{"formula": "Cr0.5Ni0.5Si", "sg": "P2_13", "case": "substitutionally disordered alloy", "xc": "r2SCAN meta-GGA", "volume [Å^3/atom]": 12}